compound & space group & system & functional & remark & result \\
\hline
FePd3 & I4/mmm & (100) surface, 5.8 Å film & DFT-r2SCAN & - & mean NN distance 2.645 Å; film thickness measured between the outermost atomic centers 3.987 Å; minimum atomic pair distance r_min 2.611 Å \\
AsS & C2/m & Br substituting for S, 1 in 24 & HSE06+D3(BJ) & - & DOS within ~0.4 eV of EF 0.126 states/eV per atom \\
SnSi₁₁ & #21 & neutral vacant Si site (VSi) (site 4 of 5), tin-rich, 24 atoms/cell & DFT (LDA) & doubtful: it includes the strain energy of another functional's geometry & ΔEf 3.41 eV \\
LaMgNO & #29 & (100) facet, thickness t = 8.5 Å & DFT-HSE06 & - & surface energy γ 0.78 J/m² \\
Pt₂TaSe₃Te₃ & #8 & (010) facet, thickness t = 7.7 Å & DFT-PBEsol & - & ionisation energy 5.02 eV \\
Ir₆CrTi & #123 & neutral Cr-on-Ti antisite (CrTi), supercell size: 32 atoms, reference: pure elements & DFT-r2SCAN & - & ΔEf 1.99 eV \\
In₂CuSb₂ & #14 & (001) facet, thickness t = 8.4 Å & DFT-HSE06 & doubtful & DOS within ~0.2 eV of EF 0.168 states/eV per atom \\
SnSi₁₃ & #44 & As atom occupying a Si lattice site (AsSi) (site 1 of 7), 1 of 26 replaced & DFT-r2SCAN & - & length of lattice vector a 3.915 Å; b lattice parameter 27.29 Å; c-axis length 5.517 Å; average bond length at the dopant site (4 nearest neighbors) 2.449 Å; relative change in volume per atom 0.100 % \\
W₂SeTe₃ & #187 & Bi atom occupying a W lattice site (BiW) (site 1 of 3), 1 of 12 replaced & r2SCAN+rVV10 & doubtful: the moment doesn't fit the electron count, so bands are partly filled on this k-mesh & M_tot per cell 0.694 μ_B; highest spin moment of any atom 0.246 μ_B \\
HfRuGa5 & P4/mmm & Sc substituting for Hf, 1 in 4 & DFT-r2SCAN & - & DOS within ~0.4 eV of EF 0.322 states/eV per atom \\
AlScN₂ & #115 & - & r2SCAN0 & - & cell volume per atom 12.3 Å³ per atom \\
GaCuSr₂ & #160 & (112̄0) facet, thickness t = 8.7 Å & HISS & - & workfunction 2.90 eV \\
Bi3Se3O & P63/m & (0001) surface, 12.1 Å film & DFT-PBEsol & - & surface energy γ 0.26 J/m² \\
Hg₂Cd₂S₃Se & #6 & - & DFT-HSE06 & - & formation energy per atom -0.49 eV per atom \\
SbSeCl & #11 & - & PBEsol+D3(BJ) & - & theoretical bandgap energy 0.70 eV \\
EuAgSeF & P4/nmm & (100) surface, 10.2 Å film & DFT-PBEsol & - & net magnetic moment μ 1.74 μB/atom \\